First-principles data

According to PET-OMat-S+D3(BJ) (machine-learned potential), ScAlN2 in C2/m has an atomic volume of 9.8 Å³/atom.